DFT results

monoclinic W$_{2}$Mo$_{2}$S$_{5}$Se$_{3}$ (Pm), ε_[100] = +1.2%, uniaxial by GFN1-xTB (tight binding) → hole eff. mass (directional harmonic avg.) 0.973 m0, strain energy per atom 1.266 meV per atom, tension-positive uniaxial stress 1.856 GPa